{"formula": "polar orthorhombic (Pca21) Hf0.5Zr0.5O2 with N on 9.38% of the anion sites and compensating vacancies on 4.69% of the O sites", "case": "stress-free, one quasi-random Hf16Zr16O55N6 cell", "xc": "PBEsol", "remark": "a more distorted form of the stress-free polar phase is lower", "mean strain-clamped static permittivity, electronic plus ionic": 26.3, "ε_11^S (static, a = long axis)": 23.2, "low-frequency dielectric constant along [010], clamped cell": 27.1, "low-frequency dielectric constant along [001], the polar axis, at constant strain": 28.6}
{"formula": "tetragonal (P42/nmc) Hf0.5Zr0.5O2 with Sm on 12.5% of the cation sites and compensating vacancies on 3.12% of the O sites", "case": "stress-free, one quasi-random Hf14Zr14Sm4O62 cell", "xc": "r2SCAN+rVV10", "remark": "this method missed its lab check; the tetragonal cell is distorted, and is tetragonal only on average; nearer to cubic than to tetragonal", "mean strain-clamped static permittivity, electronic plus ionic": 30.3, "ε_min^S (static, smallest principal value)": 25.5, "middle eigenvalue of the static dielectric tensor at fixed strain": 30.2, "greatest principal value of the static relative permittivity tensor at zero strain change": 35.2}
{"formula": "HfO₂ with the monoclinic P21/c crystal structure", "case": "epitaxially strained to the (101) plane of the polar phase at +1% biaxial strain, in its own lowest-energy orientation", "xc": "r2SCAN+rVV10", "remark": "not checked against measurements; the monoclinic phase is strongly distorted; functionals disagree widely", "mean strain-clamped static permittivity, electronic plus ionic": 44.9, "static permittivity normal to the film (at fixed strain, with its long axis at about 45° to the film's normal, its twofold axis in the film's plane and the normal within its acute angle)": 30.5, "ε_min^S (static, smallest principal value)": 16.7, "middle eigenvalue of the static dielectric tensor at fixed strain": 28.4, "greatest principal value of the static relative permittivity tensor at zero strain change": 89.7}
{"formula": "Pca21 Al:HfO₂ (12.5% Al on the cation sublattice, 3.12% compensating V_O on the O sublattice, dopants filling adjacent (001) cation planes in sequence)", "case": "unstrained Hf₂₈Al₄O₆₂ supercell", "xc": "LDA", "mean strain-clamped static permittivity, electronic plus ionic": 21.8, "ε_11^S (static, a = long axis)": 18.9, "low-frequency dielectric constant along [010], clamped cell": 23.8, "low-frequency dielectric constant along [001], the polar axis, at constant strain": 22.6}
{"formula": "tetragonal (P42/nmc) phase of ZrO₂ doped with Sc on 6.25% of cation sites, with 1.56% of the O sites vacant for charge compensation", "case": "in-plane lattice fixed to the polar phase's (111) plane at +2% biaxial strain, most stable orientation of this phase, one Zr₃₀Sc₂O₆₃ special quasirandom structure", "xc": "LDA", "remark": "the same calculation in r2SCAN+rVV10 missed its lab check; the tetragonal cell is distorted, and is tetragonal only on average", "mean strain-clamped static permittivity, electronic plus ionic": 34.0, "clamped static out-of-plane κ for a fourfold axis about 55° to the film normal": 27.8, "ε_min^S (static, smallest principal value)": 21.1, "middle eigenvalue of the static dielectric tensor at fixed strain": 35.1, "greatest principal value of the static relative permittivity tensor at zero strain change": 45.9}
{"formula": "monoclinic HfO₂, space group P21/c, doped with magnesium (3.12% of cation sites) and containing 1.56% compensating oxygen vacancies", "case": "in-plane lattice fixed to the polar phase's (111) plane at -3% biaxial strain, most stable orientation of this phase, one Hf₃₁MgO₆₃ special quasirandom structure", "xc": "r2SCAN", "remark": "not checked against measurements; the monoclinic phase is strongly distorted", "mean strain-clamped static permittivity, electronic plus ionic": 19.4, "strain-clamped static permittivity along the film normal, long axis at ~55° and twofold axis at ~55° to the normal, normal within its acute angle": 19.2, "direction-averaged optical permittivity": 4.49, "ε_min^S (static, smallest principal value)": 14.7, "middle eigenvalue of the static dielectric tensor at fixed strain": 19.0, "greatest principal value of the static relative permittivity tensor at zero strain change": 24.4}
{"formula": "La,Si-codoped m-Hf₀.₅Zr₀.₅O₂ (P21/c), 6.25% La and 3.12% Si per cation site, compensating V_O on 1.56% of O sites", "case": "stress-free, Zr₁₅Hf₁₄La₂SiO₆₃ SQS supercell, one configuration", "xc": "r2SCAN+rVV10", "mean strain-clamped static permittivity, electronic plus ionic": 20.2, "ε_min^S (static, smallest principal value)": 16.9, "middle eigenvalue of the static dielectric tensor at fixed strain": 20.5, "greatest principal value of the static relative permittivity tensor at zero strain change": 23.2}
{"formula": "noncentrosymmetric orthorhombic Pca2₁ polymorph of Hf₀.₅Zr₀.₅O₂", "case": "(111) film, equibiaxial strain +1%, one SQS realization, cell contents Hf₁₆Zr₁₆O₆₄", "xc": "LDA", "remark": "not checked against measurements", "mean strain-clamped static permittivity, electronic plus ionic": 23.7, "out-of-plane static dielectric constant at fixed strain": 23.1, "direction-averaged optical permittivity": 5.33, "ε_11^S (static, a = long axis)": 20.7, "low-frequency dielectric constant along [010], clamped cell": 26.2, "low-frequency dielectric constant along [001], the polar axis, at constant strain": 24.0}
{"formula": "anatase polymorph of TiO₂ with 1 Al and 1 V incorporated substitutionally at Ti sites for every 16 formula units", "case": "lowest-energy configuration found, relaxed to zero stress, space group P1, parent anatase axes with a ≤ b, single domain at 0 K and constant strain", "xc": "PBEsol", "remark": "the same calculation in r2SCAN+rVV10 missed its lab check; the cell is polar, so this may be a frozen ferroelectric's response", "average total (electronic + ionic) dielectric constant": 45.9, "static dielectric constant along a": 53.6, "ε_b(0)": 52.7, "static dielectric constant along c": 31.4}
{"formula": "Ti-doped m-ZrO₂ (P21/c), 6.25 cat% Ti", "case": "in-plane lattice fixed to the polar phase's (001) plane at -2% biaxial strain, most stable orientation of this phase, one Zr₃₀Ti₂O₆₄ special quasirandom structure", "xc": "PBEsol", "remark": "not checked against measurements", "mean strain-clamped static permittivity, electronic plus ionic": 20.8, "clamped static out-of-plane κ for the long axis along the film normal and the 2-fold axis in the film plane": 17.1, "direction-averaged optical permittivity": 5.47, "ε_min^S (static, smallest principal value)": 16.8, "middle eigenvalue of the static dielectric tensor at fixed strain": 22.1, "greatest principal value of the static relative permittivity tensor at zero strain change": 23.4}
{"formula": "monoclinic P21/c phase of HfO₂ with 6.25 cat.% Y, a compensating O-vacancy site fraction of 1.56% and an uncompensated one of 1.56%", "case": "stress-free, Hf₃₀Y₂O₆₂ SQS supercell, one configuration", "xc": "r2SCAN+rVV10", "remark": "not checked against measurements", "mean strain-clamped static permittivity, electronic plus ionic": 17.4, "direction-averaged optical permittivity": 4.72, "ε_min^S (static, smallest principal value)": 14.5, "middle eigenvalue of the static dielectric tensor at fixed strain": 18.1, "greatest principal value of the static relative permittivity tensor at zero strain change": 19.5}
{"formula": "rutile TiO2 with 1 Zn for Ti and 2 interstitial H in 8 formula units", "case": "lowest arrangement found, stress-free, space group Cm, the ideal rutile cell's axes a ≤ b, single domain at 0 K and fixed strain", "xc": "PBEsol", "remark": "the same calculation in r2SCAN+rVV10 missed its lab check; undoped rutile TiO2 comes out much too soft", "average total (electronic + ionic) dielectric constant": 61.0, "static dielectric constant along a": 43.4, "ε_b(0)": 43.0, "static dielectric constant along c": 96.5}
{"formula": "rutile-based superlattice of TiO₂ and SnO₂ layered parallel to the (100) plane", "case": "3 and 1 cation planes in turn, stress-free, space group P2, the ideal rutile cell's axes, single domain at 0 K and fixed strain", "xc": "PBEsol", "remark": "the same calculation in r2SCAN+rVV10 missed its lab check; functionals disagree on whether it's polar; the cell is polar, so this may be a frozen ferroelectric's response; undoped rutile TiO2 comes out much too soft", "average total (electronic + ionic) dielectric constant": 75.9, "static ε_r normal to the layers": 40.1, "static dielectric constant along a": 40.1, "ε_b(0)": 59.9, "static dielectric constant along c": 128}
{"formula": "rutile TiO2 with 1 Hf for Ti in 8 formula units", "case": "(110) film clamped to the lattice of MoO2, space group Cm, the ideal rutile cell's axes a ≤ b, single domain at 0 K and fixed strain", "xc": "PBEsol", "remark": "the same calculation in r2SCAN+rVV10 missed its lab check; for one orientation of the dopants; the cell is polar, so this may be a frozen ferroelectric's response; undoped rutile TiO2 comes out much too soft", "average total (electronic + ionic) dielectric constant": 68.2, "out-of-plane static dielectric constant": 90.4, "static dielectric constant along a": 61.3, "ε_b(0)": 61.3, "static dielectric constant along c": 81.9}
{"formula": "monoclinic Hf₀.₂₅Zr₀.₇₅O₂, space group P21/c, doped with barium (6.25% of cation sites) and containing 3.12% compensating oxygen vacancies", "case": "stress-free, Zr₂₃Hf₇Ba₂O₆₂ SQS supercell, one configuration", "xc": "r2SCAN+rVV10", "mean strain-clamped static permittivity, electronic plus ionic": 19.7, "ε_min^S (static, smallest principal value)": 16.3, "middle eigenvalue of the static dielectric tensor at fixed strain": 21.2, "greatest principal value of the static relative permittivity tensor at zero strain change": 21.5}
{"formula": "m-phase Hf₀.₅Zr₀.₅O₂ (P21/c), uncompensated V_O site fraction 1.56%", "case": "in-plane lattice fixed to the polar phase's (001) plane at 0% biaxial strain, most stable orientation of this phase, one Hf₁₆Zr₁₆O₆₃ special quasirandom structure", "xc": "r2SCAN", "remark": "not checked against measurements", "mean strain-clamped static permittivity, electronic plus ionic": 18.9, "clamped static out-of-plane κ for the long axis along the film normal and the 2-fold axis in the film plane": 15.7, "direction-averaged optical permittivity": 4.90, "ε_min^S (static, smallest principal value)": 15.3, "middle eigenvalue of the static dielectric tensor at fixed strain": 20.3, "greatest principal value of the static relative permittivity tensor at zero strain change": 21.1}
{"formula": "Ce-doped polar orthorhombic HfO₂ (Pca2₁) with Ce on 6.25% of cation sites", "case": "(001) film, equibiaxial strain +1%, one SQS realization, cell contents Hf₃₀Ce₂O₆₄", "xc": "r2SCAN+rVV10", "remark": "not checked against measurements", "mean strain-clamped static permittivity, electronic plus ionic": 23.2, "out-of-plane static dielectric constant at fixed strain": 23.6, "direction-averaged optical permittivity": 4.88, "ε_11^S (static, a = long axis)": 20.4, "low-frequency dielectric constant along [010], clamped cell": 25.5, "low-frequency dielectric constant along [001], the polar axis, at constant strain": 23.6}
{"formula": "Si-doped m-Hf₀.₅Zr₀.₅O₂ (P21/c), 6.25 cat% Si", "case": "in-plane lattice fixed to the polar phase's (001) plane at -2% biaxial strain, most stable orientation of this phase, one Hf₁₅Zr₁₅Si₂O₆₄ special quasirandom structure", "xc": "PBEsol", "remark": "not checked against measurements; the monoclinic phase is strongly distorted", "mean strain-clamped static permittivity, electronic plus ionic": 19.6, "clamped static out-of-plane κ for the long axis along the film normal and the 2-fold axis in the film plane": 17.8, "direction-averaged optical permittivity": 5.04, "ε_min^S (static, smallest principal value)": 17.0, "middle eigenvalue of the static dielectric tensor at fixed strain": 18.5, "greatest principal value of the static relative permittivity tensor at zero strain change": 23.2}
{"formula": "tetragonal (P42/nmc) ZrO2 with Y on 6.25% of the cation sites and compensating vacancies on 1.56% of the O sites", "case": "clamped to the polar phase's (111) plane at -2% biaxial strain, in its own lowest orientation, one quasi-random Zr30Y2O63 cell", "xc": "PBEsol", "remark": "the same calculation in r2SCAN+rVV10 missed its lab check", "mean strain-clamped static permittivity, electronic plus ionic": 37.9, "clamped static out-of-plane κ for a fourfold axis about 55° to the film normal": 44.5, "ε_min^S (static, smallest principal value)": 21.9, "middle eigenvalue of the static dielectric tensor at fixed strain": 37.7, "greatest principal value of the static relative permittivity tensor at zero strain change": 54.0}
{"formula": "Si-doped m-HfO₂ (P21/c), 6.25 cat% Si", "case": "in-plane lattice fixed to the polar phase's (111) plane at +3% biaxial strain, most stable orientation of this phase, one Hf₃₀Si₂O₆₄ special quasirandom structure", "xc": "r2SCAN+rVV10", "remark": "not checked against measurements", "mean strain-clamped static permittivity, electronic plus ionic": 18.6, "static ε_zz at fixed strain, z along the film normal, the long axis at about 55° and the twofold axis at about 55° to z, and z within the obtuse angle": 18.7, "direction-averaged optical permittivity": 4.60, "ε_min^S (static, smallest principal value)": 15.4, "middle eigenvalue of the static dielectric tensor at fixed strain": 19.8, "greatest principal value of the static relative permittivity tensor at zero strain change": 20.8}
{"formula": "tetragonal (P42/nmc) phase of HfO₂ doped with Gd on 6.25% of cation sites, with 1.56% of the O sites vacant for charge compensation", "case": "in-plane lattice fixed to the polar phase's (111) plane at +2% biaxial strain, most stable orientation of this phase, one Hf₃₀Gd₂O₆₃ special quasirandom structure", "xc": "r2SCAN+rVV10", "remark": "this method missed its lab check; the tetragonal cell is distorted, and is tetragonal only on average", "mean strain-clamped static permittivity, electronic plus ionic": 27.1, "clamped static out-of-plane κ for a fourfold axis about 55° to the film normal": 24.0, "ε_min^S (static, smallest principal value)": 19.4, "middle eigenvalue of the static dielectric tensor at fixed strain": 27.8, "greatest principal value of the static relative permittivity tensor at zero strain change": 34.0}
{"formula": "monoclinic (P21/c) Hf0.75Zr0.25O2", "case": "stress-free, one quasi-random Hf24Zr8O64 cell", "xc": "LDA", "mean strain-clamped static permittivity, electronic plus ionic": 18.0, "ε_min^S (static, smallest principal value)": 14.6, "middle eigenvalue of the static dielectric tensor at fixed strain": 18.6, "greatest principal value of the static relative permittivity tensor at zero strain change": 20.7}
{"formula": "monoclinic ZrO₂, space group P21/c, doped with aluminum (6.25% of cation sites) and containing 1.56% compensating oxygen vacancies", "case": "in-plane lattice fixed to the polar phase's (111) plane at +3% biaxial strain, most stable orientation of this phase, one Zr₃₀Al₂O₆₃ special quasirandom structure", "xc": "r2SCAN", "remark": "not checked against measurements", "mean strain-clamped static permittivity, electronic plus ionic": 21.2, "static ε_zz at fixed strain, z along the film normal, the long axis at about 55° and the twofold axis at about 55° to z, and z within the obtuse angle": 20.4, "direction-averaged optical permittivity": 4.84, "ε_min^S (static, smallest principal value)": 17.4, "middle eigenvalue of the static dielectric tensor at fixed strain": 21.4, "greatest principal value of the static relative permittivity tensor at zero strain change": 24.8}
{"formula": "monoclinic HfO₂, space group P21/c, doped with scandium (6.25% of cation sites) and containing 1.56% compensating oxygen vacancies", "case": "in-plane lattice fixed to the polar phase's (111) plane at +1% biaxial strain, most stable orientation of this phase, one Hf₃₀Sc₂O₆₃ special quasirandom structure", "xc": "r2SCAN", "remark": "not checked against measurements", "mean strain-clamped static permittivity, electronic plus ionic": 18.3, "static ε_zz at fixed strain, z along the film normal, the long axis at about 55° and the twofold axis at about 55° to z, and z within the obtuse angle": 19.5, "direction-averaged optical permittivity": 4.67, "ε_min^S (static, smallest principal value)": 15.7, "middle eigenvalue of the static dielectric tensor at fixed strain": 19.2, "greatest principal value of the static relative permittivity tensor at zero strain change": 20.0}
{"formula": "monoclinic (P21/c) HfO2 with La on 6.25% of the cation sites and compensating vacancies on 1.56% of the O sites", "case": "clamped to the polar phase's (111) plane at +2% biaxial strain, in its own lowest orientation, one quasi-random Hf30La2O63 cell", "xc": "r2SCAN", "remark": "not checked against measurements", "mean strain-clamped static permittivity, electronic plus ionic": 19.5, "static ε_zz at fixed strain, z along the film normal, the long axis at about 55° and the twofold axis at about 55° to z, and z within the obtuse angle": 20.1, "direction-averaged optical permittivity": 4.66, "ε_min^S (static, smallest principal value)": 16.4, "middle eigenvalue of the static dielectric tensor at fixed strain": 20.3, "greatest principal value of the static relative permittivity tensor at zero strain change": 21.7}
{"formula": "monoclinic HfO₂, space group P21/c, doped with barium (3.12% of cation sites) and containing 1.56% compensating oxygen vacancies", "case": "in-plane lattice fixed to the polar phase's (001) plane at +3% biaxial strain, most stable orientation of this phase, one Hf₃₁BaO₆₃ special quasirandom structure", "xc": "r2SCAN", "remark": "not checked against measurements", "mean strain-clamped static permittivity, electronic plus ionic": 18.6, "clamped out-of-plane static permittivity, with the long and twofold axes both in the film plane": 20.0, "direction-averaged optical permittivity": 4.51, "ε_min^S (static, smallest principal value)": 16.0, "middle eigenvalue of the static dielectric tensor at fixed strain": 19.7, "greatest principal value of the static relative permittivity tensor at zero strain change": 20.3}
{"formula": "tetragonal (P42/nmc) phase of HfO₂ doped with Sm on 18.8% of cation sites, with 4.69% of the O sites vacant for charge compensation", "case": "stress-free, Hf₂₆Sm₆O₆₁ SQS supercell, one configuration", "xc": "r2SCAN", "remark": "the same calculation in r2SCAN+rVV10 missed its lab check; the tetragonal cell is distorted, and is tetragonal only on average; the cell is held, and may deform if free; nearer to cubic than to tetragonal", "mean strain-clamped static permittivity, electronic plus ionic": 29.8, "ε_min^S (static, smallest principal value)": 26.4, "middle eigenvalue of the static dielectric tensor at fixed strain": 29.4, "greatest principal value of the static relative permittivity tensor at zero strain change": 33.7}
{"formula": "polar orthorhombic (Pca21) ZrO2 with Ti on 12.5% of the cation sites", "case": "(111) film at -2% biaxial strain, one quasi-random Zr28Ti4O64 cell", "xc": "r2SCAN+rVV10", "remark": "not checked against measurements", "mean strain-clamped static permittivity, electronic plus ionic": 27.3, "out-of-plane static dielectric constant at fixed strain": 28.8, "direction-averaged optical permittivity": 5.31, "ε_11^S (static, a = long axis)": 23.1, "low-frequency dielectric constant along [010], clamped cell": 28.4, "low-frequency dielectric constant along [001], the polar axis, at constant strain": 30.3}
{"formula": "Al/F co-substituted polar orthorhombic Hf₀.₅Zr₀.₅O₂, Al at 3.12% of the cation sublattice and F at 1.56% of the anion sublattice", "case": "stress-free, Zr₁₆Hf₁₅AlO₆₃F SQS supercell, one configuration", "xc": "r2SCAN", "mean strain-clamped static permittivity, electronic plus ionic": 23.5, "ε_11^S (static, a = long axis)": 20.0, "low-frequency dielectric constant along [010], clamped cell": 25.5, "low-frequency dielectric constant along [001], the polar axis, at constant strain": 25.1}
{"formula": "monoclinic (P21/c) HfO2 with La on 6.25% of the cation sites and Ta on 6.25% of the cation sites", "case": "clamped to the polar phase's (001) plane at +2% biaxial strain, in its own lowest orientation, one quasi-random Hf28La2Ta2O64 cell", "xc": "LDA", "remark": "not checked against measurements", "mean strain-clamped static permittivity, electronic plus ionic": 19.1, "clamped out-of-plane static permittivity, with the long and twofold axes both in the film plane": 22.1, "direction-averaged optical permittivity": 5.03, "ε_min^S (static, smallest principal value)": 15.6, "middle eigenvalue of the static dielectric tensor at fixed strain": 19.2, "greatest principal value of the static relative permittivity tensor at zero strain change": 22.3}
{"formula": "gadolinium- and scandium-doped Pca2_1 Hf₀.₅Zr₀.₅O₂ with the two dopants on 6.25% and 6.25% of the cation sites respectively and 3.12% of the O sites vacant for charge compensation", "case": "stress-free, Hf₁₄Zr₁₄Gd₂Sc₂O₆₂ SQS supercell, one configuration", "xc": "LDA", "remark": "the polar phase is strongly distorted", "mean strain-clamped static permittivity, electronic plus ionic": 27.6, "ε_11^S (static, a = long axis)": 21.4, "low-frequency dielectric constant along [010], clamped cell": 27.4, "low-frequency dielectric constant along [001], the polar axis, at constant strain": 34.1}
{"formula": "m-phase ZrO₂ (P21/c) containing calcium at 6.25% and tungsten at 6.25% of all cations", "case": "stress-free, Zr₂₈Ca₂W₂O₆₄ SQS supercell, one configuration", "xc": "HSE06", "mean strain-clamped static permittivity, electronic plus ionic": 20.8, "ε_min^S (static, smallest principal value)": 17.0, "middle eigenvalue of the static dielectric tensor at fixed strain": 21.9, "greatest principal value of the static relative permittivity tensor at zero strain change": 23.5}